* interstitial nitrogen at the (210)[001] Σ5 symmetric tilt grain boundary of L1₂ Al$_{3}$Sc, minimum-energy interstitial configuration, one solute per 1.12 nm²: r2SCAN meta-GGA (remark: not checked against measurements) E$_{seg}$ relative to a bulk Al$_{3}$Sc interstitial site (negative = bound) -0.75 eV